According to PBE0-D3(BJ)//ωB97X-D3(BJ), the reaction PtOCl(g) + e⁻ → PtO⁺(g) + Cl⁻(g) + e⁻ (remark: not checked against measurements; a ground state's spin is unsure) has a thermochemical threshold at 0 K of 9.65 eV.
At the PBE0-D3(BJ)//ωB97X-D3(BJ) level, the gas-phase ion-pair formation e⁻ + AlMe(OAc) → Al(OAc)⁺ + CH3⁻ + e⁻ (remark: not checked against measurements) shows a thermochemical threshold at 0 K of 9.83 eV.
At the ωB97M-V//ωB97X-D3(BJ) level, the gas-phase dissociative electron attachment e⁻ + SiF3(dmae) → SiF2(dmae)⁻ (rearranged) + F (dmae: 2-dimethylaminoethoxo) (remark: not checked against measurements) shows a thermochemical threshold at 0 K of 5.08 eV.
According to B2GP-PLYP-D3(BJ)//ωB97X-D3(BJ), the gas-phase dissociative ionization e⁻ + ZrF3(NMe2) → ZrF2(NMe2)⁺ + F + 2 e⁻ (remark: not checked against measurements) has a thermochemical threshold at 0 K of 13.30 eV.
At the PBE0-D3(BJ)//ωB97X-D3(BJ) level, CN⁻ formation from gaseous ClCN by electron-induced ion-pair dissociation with loss of Cl⁺ (parent molecule: cyanogen chloride) (remark: not checked against measurements) shows a thermochemical threshold at 0 K of 13.67 eV.
At the PBE0-D3(BJ)//ωB97X-D3(BJ) level, the gas-phase dissociative electron attachment e⁻ + TaF2Cl3 → TaFCl3 + F⁻ (remark: not checked against measurements) shows a thermochemical threshold at 0 K of 2.23 eV.
According to r2SCAN-D4//ωB97X-D3(BJ), the gas-phase dissociative electron attachment e⁻ + InCl2(OPh) → InCl(OPh)⁻ + Cl (remark: not checked against measurements) has a thermochemical threshold at 0 K of 0.29 eV.
According to PBE0-D3(BJ)//ωB97X-D3(BJ), the gas-phase ion-pair formation e⁻ + Ta(NtBu)(OH)3 → Ta(NtBu)(OH)2⁺ + OH⁻ + e⁻ (remark: not checked against measurements) has a thermochemical threshold at 0 K of 10.58 eV.
According to r2SCAN-D4//ωB97X-D3(BJ), the gas-phase dissociative ionization e⁻ + HfCl3(NC4H8) → HfCl2(NC4H8)⁺ + Cl + 2 e⁻ (ligand: pyrrolidino) (remark: not checked against measurements) has a thermochemical threshold at 0 K of 12.01 eV.
According to CCSD(T)//ωB97X-D3(BJ), the gas-phase electron-impact dissociative ionization e + InH2(OH) → InH2⁺ + OH + 2e (remark: not checked against measurements) has a thermochemical threshold at 0 K of 10.67 eV.
According to r2SCAN-D4//ωB97X-D3(BJ), Cl-atom loss on electron ionization of gaseous AlCl(NH2) (products: Al(NH2)⁺ + Cl + 2 e⁻) (remark: not checked against measurements) has a thermochemical threshold at 0 K of 11.83 eV.
According to ωB97M-V//ωB97X-D3(BJ), the gas-phase dissociative electron attachment e⁻ + Si(iPr)Cl2 → SiCl2⁻ + iPr (remark: not checked against measurements) has a thermochemical threshold at 0 K of 0.53 eV.